At the r²SCAN+rVV10 level, restructured clean m-HfO2(001) after adsorption of 0.9 HCl molecules per nm² (periodic surface cell, 1.05 nm² in area) shows a mean Bader charge (added Cl bonded to 2 Hf) of -0.72 e and a mean Cl-Hf bond length (added Cl bonded to 2 Hf) of 2.647 Å.
According to r²SCAN-D4//PBE0-D3(BJ), the gas-phase reaction BH2(NH2) → BH + NH3 (remark: not checked against measurements; the saddle lies below the separated products; the program warned about an electronic state) has an activation enthalpy at 298 K (one step) of 446.2 kJ/mol.
According to RPBE//r²SCAN+rVV10, the reaction Hf* + F* + SiCl4(g) → HfCl* + SiFCl3(g) at a top Hf atom (originally bonded to 6 F) on a-HfF4 (periodic surface cell, 1.39 nm² in area) (remark: not checked against measurements; one site of one small amorphous model) has a reaction energy of the ligand's uptake of -0.13 eV.
According to PBE0-D3(BJ)//ωB97X-D3(BJ), the gas-phase dissociative ionization e⁻ + W(CO)4(NH3) → W(CO)3(NH3) + CO⁺ + 2 e⁻ (remark: not checked against measurements) has a thermochemical threshold energy at 0 K of 15.94 eV.